Q: What does r2SCAN meta-GGA give for orthorhombic Fe5Ga3 in Cmmm, #65?
A: The ΔH_f is -0.09 eV per atom.